formula; case; functional; remark; result
non-crystalline InGaZnO4; "O atom (bonded to 1 In, 1 Ga and 2 Zn; 3.30 Å from the defect) at interstitial H (charge +1; as a hydroxyl; nearest metals In at 2.6 Å, In at 2.7 Å, Ga at 3.0 Å, Ga at 3.0 Å and Zn at 3.4 Å)"; r2SCAN; "such values missed their lab check; a learned potential made the glass"; "oxygen-17 quadrupolar coupling C_Q 3.69 MHz; η (EFG) 0.47"
amorphous phase of In-Ga-Zn-O with 5:1:3 cation stoichiometry; O atom (bonded to 2 In and 2 Zn at 1.99 to 2.20 Å), pristine, quenched model 3; r2SCAN; "such values missed their lab check; a learned potential made the glass"; "oxygen-17 quadrupolar coupling C_Q -1.63 MHz; η (EFG) 0.46"
amorphous In-Ga-Zn oxide (In:Ga:Zn = 1:3:6); "O atom (bonded to 1 Ga and 2 Zn; 3.95 Å from the defect) at an O vacancy (charge +2; the missing O was bonded to 4 Zn; nearest metals Zn at 2.2 Å, Zn at 2.3 Å, Zn at 2.5 Å, Zn at 2.6 Å and Zn at 2.7 Å)"; r2SCAN; "such values missed their lab check; a learned potential made the glass"; "oxygen-17 quadrupolar coupling C_Q 5.07 MHz; η (EFG) 0.54"
amorphous phase of In-Ga-Zn-O with 2:1:1 cation stoichiometry; O atom (bonded to 2 In and 1 Ga at 1.83 to 2.17 Å), pristine, quenched model 7; r2SCAN with semicore states; "such values missed their lab check; a learned potential made the glass"; oxygen-17 quadrupolar coupling C_Q 5.95 MHz
amorphous phase of In-Ga-Zn-O with 2:2:1 cation stoichiometry; "O atom (bonded to 1 In and 2 Zn; 2.84 Å from the defect) at interstitial H (charge -1; as H on metal; nearest metals In at 1.8 Å, In at 2.1 Å, Ga at 3.3 Å, Zn at 3.4 Å and In at 3.6 Å)"; LAK on r2SCAN geometries; "such values missed their lab check; a learned potential made the glass; usually not the lowest form at this charge"; oxygen-17 quadrupolar coupling C_Q 4.19 MHz
amorphous phase of In-Ga-Zn-O with 2:1:2 cation stoichiometry; "O atom (bonded to 2 In, 1 Ga and 1 Zn; 3.31 Å from the defect) at an O vacancy (charge 0; the missing O was bonded to 1 In and 2 Ga; nearest metals Ga at 1.6 Å, Ga at 1.6 Å, In at 2.7 Å, Ga at 3.2 Å and Zn at 3.3 Å)"; LAK on r2SCAN geometries; "such values missed their lab check; a learned potential made the glass"; oxygen-17 quadrupolar coupling C_Q -2.74 MHz
amorphous oxide of In and Zn in the atomic ratio 2:1; "O atom (bonded to 3 In and 1 Zn; 3.02 Å from the defect) at an O vacancy holding one H (charge +1; as H on metal; the missing O was bonded to 3 In and 1 Zn; nearest metals Zn at 1.8 Å, In at 2.1 Å, In at 2.3 Å, In at 2.6 Å and In at 3.4 Å)"; r2SCAN; "such values missed their lab check; a learned potential made the glass"; "oxygen-17 quadrupolar coupling C_Q 3.28 MHz; η (EFG) 0.63"
amorphous In-Ga-Zn oxide (In:Ga:Zn = 4:2:3); "O atom (bonded to 1 In, 1 Ga and 2 Zn; 3.52 Å from the defect) at an O vacancy (charge +2; the missing O was bonded to 3 In and 1 Ga; nearest metals In at 2.0 Å, In at 2.4 Å, In at 2.7 Å, Ga at 2.9 Å and In at 3.2 Å)"; HSE06 on r2SCAN geometries; "such values missed their lab check; a learned potential made the glass"; oxygen-17 quadrupolar coupling C_Q -2.83 MHz
amorphous phase of In-Ga-Zn-O with 1:2:1 cation stoichiometry; "O atom (bonded to 2 In and 1 Ga; 2.92 Å from the defect) at an O vacancy (charge +2; the missing O was bonded to 2 In and 1 Ga; nearest metals In at 2.4 Å, Ga at 2.6 Å, Ga at 2.8 Å, In at 3.0 Å and Ga at 3.2 Å)"; LAK on r2SCAN geometries; "such values missed their lab check; a learned potential made the glass"; oxygen-17 quadrupolar coupling C_Q 4.65 MHz
amorphous oxide of In and Ga in the atomic ratio 1:2; "O atom (bonded to 2 In and 1 Ga; 2.68 Å from the defect) at an O vacancy holding one H (charge +1; as H on metal; the missing O was bonded to 4 In; nearest metals In at 2.1 Å, In at 2.2 Å, In at 2.3 Å, Ga at 3.3 Å and In at 3.6 Å)"; r2SCAN; "such values missed their lab check; a learned potential made the glass"; "oxygen-17 quadrupolar coupling C_Q 3.97 MHz; η (EFG) 0.55"
non-crystalline In2O3; "O atom (bonded to 4 In; to 3 In without the defect; 2.95 Å from the defect) at an O vacancy holding one H (charge +1; as H on metal; the missing O was bonded to 3 In; nearest metals In at 2.2 Å, In at 2.2 Å, In at 2.3 Å, In at 3.8 Å and In at 3.8 Å)"; HSE06 on r2SCAN geometries; "such values missed their lab check; a learned potential made the glass"; oxygen-17 quadrupolar coupling C_Q -3.60 MHz
amorphous oxide of In and Zn in the atomic ratio 1:1; "O atom (bonded to 2 In and 2 Zn; 2.87 Å from the defect) at an O vacancy holding one H (charge +1; as H on metal; the missing O was bonded to 3 In and 1 Zn; nearest metals Zn at 2.0 Å, In at 2.2 Å, In at 2.2 Å, In at 2.7 Å and Zn at 3.3 Å)"; r2SCAN; "such values missed their lab check; a learned potential made the glass; the sign means little, as η is near 1"; "oxygen-17 quadrupolar coupling C_Q 1.10 MHz; η (EFG) 0.99"
amorphous oxide of Ga and Zn in the atomic ratio 1:5; "O atom (bonded to 2 Ga and 1 Zn; 3.69 Å from the defect) at an O vacancy holding two H (charge +2; as one H on metal and a hydroxyl; the missing O was bonded to 4 Zn; nearest metals Zn at 2.1 Å, Zn at 2.2 Å, Zn at 2.3 Å, Zn at 2.8 Å and Zn at 3.7 Å)"; HSE06 on r2SCAN geometries; "such values missed their lab check; a learned potential made the glass"; oxygen-17 quadrupolar coupling C_Q 5.32 MHz
amorphous phase of In-Ga-Zn-O with 10:1:1 cation stoichiometry; "O atom (bonded to 4 In; 3.33 Å from the defect) at interstitial H (charge +1; as a hydroxyl; nearest metals In at 2.6 Å, In at 2.7 Å, In at 2.8 Å, Ga at 3.0 Å and In at 3.2 Å)"; r2SCAN; "such values missed their lab check; a learned potential made the glass; the sign means little, as η is near 1"; "oxygen-17 quadrupolar coupling C_Q -1.85 MHz; η (EFG) 0.98"
amorphous In-Ga-Zn oxide (In:Ga:Zn = 1:1:2); "O atom (bonded to 2 In and 2 Zn; 3.53 Å from the defect) at an O vacancy holding one H (charge -1; as H on metal; the missing O was bonded to 1 In, 1 Ga and 2 Zn; nearest metals Zn at 2.0 Å, Ga at 2.0 Å, In at 2.1 Å, Zn at 2.3 Å and Zn at 3.4 Å)"; LAK on r2SCAN geometries; "such values missed their lab check; a learned potential made the glass; it may ionize in a larger cell; metals trap two of the electrons, and in HSE06 such forms are almost never as stable as charge +1"; oxygen-17 quadrupolar coupling C_Q 3.54 MHz
non-crystalline Ga2O3; "O atom (bonded to 4 Ga; to 3 Ga without the defect; 2.58 Å from the defect) at interstitial H (charge -1; as H on metal; nearest metals Ga at 1.6 Å, Ga at 2.5 Å, Ga at 2.6 Å, Ga at 2.8 Å and Ga at 3.7 Å)"; r2SCAN; "such values missed their lab check; a learned potential made the glass; usually not the lowest form at this charge; includes a lasting rearrangement of the glass"; "oxygen-17 quadrupolar coupling C_Q 2.47 MHz; η (EFG) 0.71"
amorphous oxide of In and Zn in the atomic ratio 1:2; "O atom (bonded to 2 In and 2 Zn; 2.95 Å from the defect) at interstitial H (charge -1; as a hydroxyl; nearest metals Zn at 2.4 Å, In at 2.4 Å, In at 2.8 Å, Zn at 3.0 Å and In at 3.0 Å)"; HSE06 on r2SCAN geometries; "such values missed their lab check; a learned potential made the glass; it may ionize in a larger cell; metals trap two of the electrons, and in HSE06 such forms are almost never as stable as charge +1; the sign means little, as η is near 1"; oxygen-17 quadrupolar coupling C_Q -1.28 MHz
amorphous phase of In-Ga-Zn-O with 3:1:2 cation stoichiometry; "O atom (bonded to 2 In, 1 Ga and 1 Zn; 2.79 Å from the defect) at interstitial H (charge -1; as H on metal; nearest metals In at 1.8 Å, In at 2.1 Å, Zn at 2.6 Å, Ga at 3.1 Å and In at 3.2 Å)"; HSE06 on r2SCAN geometries; "such values missed their lab check; a learned potential made the glass; usually not the lowest form at this charge"; oxygen-17 quadrupolar coupling C_Q -2.30 MHz